With PET-MAD-S 1.6 (machine-learned potential), we obtain for tetragonal ScRu2Sb2 in I4/mmm a second-order elastic constant C44 of 13.57 GPa, a Poisson's ratio ν_H in the Hill approximation of 0.400, a longitudinal wave velocity of the polycrystalline aggregate of 4.586 km s⁻¹, an isotropic aggregate V_S of 1.876 km s⁻¹ and a Debye temperature from elastic wave velocities of 231.0 K.
Calculations on rhombohedral SrZnGe2O6 in R-3 with rigid-ion Morse (force field) yield a second-order elastic constant C44 of 18.38 GPa, a Poisson's ratio ν_H in the Hill approximation of 0.288, a longitudinal wave velocity of the polycrystalline aggregate of 5.751 km s⁻¹, an isotropic aggregate V_S of 3.138 km s⁻¹ and a Debye temperature from elastic wave velocities of 437.7 K.